Calculated properties

Within PBE+U, monoclinic MoTiMn2O7 in Cm (lattice fixed to that of Mn2GeMoO7) is found to have a highest spin moment of any atom of 4.489 μ_B.